Calculated properties

formula & symmetry & case & theory & remark & result \\
\hline
trigonal NbMo$_3$S$_7$Se & P3m1, No. 156 & neutral antisite Nb on the Mo sublattice (site 2 of 3), calculated in a cell of 36 atoms & GFN1-xTB (tight binding) & doubtful: it relaxed to a cell whose proportions differ from the given one's by over 8% & density of states within about 0.4 eV of the Fermi level 0.410 states/eV per atom \\
trigonal ordered VS$_{1.5}$Se$_{0.5}$ & P3m1, No. 156 & Te substituting for S (site 3 of 3), site fraction 1/12 & PBE+D3(BJ) & - & density of states within about 0.4 eV of the Fermi level 0.493 states/eV per atom; spin polarisation near the Fermi level -14.77 %; net spin moment of the cell 6.634 μB; largest spin moment on one atom 0.767 μB \\